Co6GaAl5 (space group Cmmm) / r²SCAN / maximum first-shell Co–neighbour separation r_max 2.458 Å
orthorhombic Nb2WCo4Ag (space group Pmmm, #47), -3% uniaxial strain along [100] / r²SCAN / maximum first-shell Co–neighbour separation r_max 2.807 Å / mean ε_trans 1.252 %